Calculated properties

formula	symmetry	theory	bulk modulus B [GPa]
iridium gallium aluminum boride (Ir$_{4}$Ga$_{4}$AlB)	C2/m	PET-OMAD-S (machine-learned potential)	177
Sb$_{2}$GaN$_{2}$As	P3m1	PET-OMat-S (machine-learned potential)	66
ordered NbW$_{0.5}$Mo$_{0.5}$C$_{2}$	P3m1	PBEsol	333
V-Cr compound V$_{2}$Cr$_{3}$	I4/mmm	MACE-MPA-0 (machine-learned potential)	243
barium lead zirconium oxide (Ba$_{3}$PbZr$_{2}$O$_{9}$)	P$\bar{3}$m1	MACE-MPA-0 (machine-learned potential)	132
Mg-Hg-Rh-Ni compound MgHg$_{3}$RhNi	C2/m	PET-OMat-S (machine-learned potential)	80
Mg$_{3}$Cd$_{3}$S$_{4}$Te$_{2}$	P3m1	PBEsol	50
TiWSi2C4	P3m1	PET-OMAD-S (machine-learned potential)	205